DFT results

a-InGaZnO4 (cooling rate 3 K/ps), In atom (neighbours O at 2.07, 2.13, 2.19, 2.22, 2.25 and 2.36 Å; nearest metal Ga at 3.17 Å; 2.63 Å from the defect) at interstitial H (charge +1; as a hydroxyl; nearest metals Zn at 2.4 Å, In at 2.6 Å, In at 2.7 Å, In at 2.8 Å and In at 2.8 Å) by LAK on r2SCAN geometries (remark: such values missed their lab check, which had only other elements; a learned potential made the glass; the sign means little, as η is near 1) → ¹¹⁵In NMR quadrupolar coupling parameter C_Q -212 MHz, EFG asymmetry parameter η 0.93
In-Ga-Zn oxide (amorphous, 3:1:2 metal atomic ratio), In atom (bonded to 6 O; to 5 O without the defect; 3.77 Å from the defect) at interstitial H (charge +1; as a hydroxyl; nearest metals In at 2.6 Å, In at 2.7 Å, Ga at 2.9 Å, In at 3.0 Å and Ga at 3.1 Å) by HSE06 on r2SCAN geometries (remark: such values missed their lab check, which had only other elements; a learned potential made the glass) → ¹¹⁵In NMR quadrupolar coupling parameter C_Q -447 MHz
In-Ga-Zn oxide (amorphous, 4:1:1 metal atomic ratio), In atom (bonded to 6 O; 3.75 Å from the defect) at an O vacancy (charge +2; the missing O was bonded to 4 In; nearest metals In at 2.2 Å, In at 2.2 Å, In at 2.7 Å, In at 3.4 Å and In at 3.7 Å) by LAK on r2SCAN geometries (remark: such values missed their lab check, which had only other elements; a learned potential made the glass; includes a lasting rearrangement of the glass; the sign means little, as η is near 1) → ¹¹⁵In NMR quadrupolar coupling parameter C_Q 206 MHz
amorphous oxide of In and Zn in the atomic ratio 2:1, In atom (bonded to 5 O; 2.62 Å from the defect) at interstitial H (charge +1; as a hydroxyl; nearest metals Zn at 2.4 Å, Zn at 2.5 Å, In at 2.6 Å, In at 2.7 Å and In at 2.9 Å) by r²SCAN (remark: such values missed their lab check, which had only other elements; a learned potential made the glass) → ¹¹⁵In NMR quadrupolar coupling parameter C_Q 193 MHz, EFG asymmetry parameter η 0.63
In-Ga-Zn oxide (amorphous, 1:1:2 metal atomic ratio), In atom (bonded to 5 O; 3.67 Å from the defect) at interstitial H (charge -1; as H on metal; nearest metals Zn at 1.5 Å, In at 2.0 Å, In at 3.3 Å, Zn at 3.6 Å and In at 3.7 Å) by r²SCAN (remark: such values missed their lab check, which had only other elements; a learned potential made the glass; usually not the lowest form at this charge; includes a lasting rearrangement of the glass) → ¹¹⁵In NMR quadrupolar coupling parameter C_Q -127 MHz, EFG asymmetry parameter η 0.42
amorphous oxide of In and Ga in the atomic ratio 3:1, In atom (bonded to 6 O; to 7 O without the defect; 3.61 Å from the defect) at an O vacancy holding one H (charge -1; as H on metal; the missing O was bonded to 1 In and 2 Ga; nearest metals Ga at 1.8 Å, In at 2.0 Å, Ga at 2.7 Å, Ga at 3.0 Å and Ga at 3.5 Å) by LAK on r2SCAN geometries (remark: such values missed their lab check, which had only other elements; a learned potential made the glass; it may ionize in a larger cell; metals trap two of the electrons, and in HSE06 such forms are almost never as stable as charge +1) → ¹¹⁵In NMR quadrupolar coupling parameter C_Q -116 MHz
amorphous In-Ga-Zn oxide (In:Ga:Zn = 1:2:1), In atom (bonded to 6 O at 2.11 to 2.29 Å), defect-free, quenched sample 2 by LAK on r2SCAN geometries (remark: such values missed their lab check, which had only other elements; a learned potential made the glass) → ¹¹⁵In NMR quadrupolar coupling parameter C_Q 188 MHz
In-Ga-Zn oxide (amorphous, 5:1:6 metal atomic ratio), In atom (bonded to 5 O; 3.80 Å from the defect) at an O vacancy holding one H (charge -1; as H on metal; the missing O was bonded to 2 In and 2 Zn; nearest metals Zn at 1.9 Å, In at 2.1 Å, In at 2.1 Å, Zn at 2.5 Å and In at 3.2 Å) by HSE06 on r2SCAN geometries (remark: such values missed their lab check, which had only other elements; a learned potential made the glass; it may ionize in a larger cell; metals trap two of the electrons, and in HSE06 such forms are almost never as stable as charge +1) → ¹¹⁵In NMR quadrupolar coupling parameter C_Q -320 MHz
In-Ga-Zn oxide (amorphous, 4:2:3 metal atomic ratio), In atom (bonded to 6 O at 2.08 to 2.46 Å), defect-free, quenched sample 2 by LAK on r2SCAN geometries (remark: such values missed their lab check, which had only other elements; a learned potential made the glass) → ¹¹⁵In NMR quadrupolar coupling parameter C_Q -192 MHz
amorphous In-Ga-Zn oxide (In:Ga:Zn = 1:3:6), In atom (bonded to 6 O at 2.17 to 2.24 Å), defect-free, quenched sample 1 by r²SCAN (remark: such values missed their lab check, which had only other elements; a learned potential made the glass) → ¹¹⁵In NMR quadrupolar coupling parameter C_Q 79 MHz, EFG asymmetry parameter η 0.32
amorphous-phase In2O3, In atom (bonded to 5 O; 3.97 Å from the defect) at interstitial H (charge -1; as a hydroxyl; nearest metals In at 2.6 Å, In at 2.7 Å, In at 2.7 Å, In at 2.8 Å and In at 2.9 Å) by r²SCAN (remark: such values missed their lab check, which had only other elements; a learned potential made the glass; it may ionize in a larger cell; metals trap two of the electrons, and in HSE06 such forms are almost never as stable as charge +1) → ¹¹⁵In NMR quadrupolar coupling parameter C_Q -237 MHz, EFG asymmetry parameter η 0.60
In-Ga-Zn oxide (amorphous, 10:1:1 metal atomic ratio), In atom (bonded to 6 O; 3.81 Å from the defect) at interstitial H (charge +1; as a hydroxyl; nearest metals In at 2.6 Å, In at 2.6 Å, Ga at 2.7 Å, In at 3.1 Å and Zn at 3.2 Å) by r²SCAN (remark: such values missed their lab check, which had only other elements; a learned potential made the glass) → ¹¹⁵In NMR quadrupolar coupling parameter C_Q 211 MHz, EFG asymmetry parameter η 0.34